HSE06 on r²SCAN geometries run on a-InGaZnO4 (cooling rate 270 K/ps), In atom (bonded to 6 O; 3.87 Å from the defect) at an O vacancy (charge +2; the missing O was bonded to 1 In and 3 Zn; nearest metals Zn at 1.9 Å, Zn at 2.1 Å, In at 2.6 Å, Zn at 2.9 Å and Ga at 3.3 Å) (remark: such values missed their lab check, which had only other elements; a learned potential made the glass; includes a lasting rearrangement of the glass) finished: ¹¹⁵In quadrupolar coupling constant C_Q = 273 MHz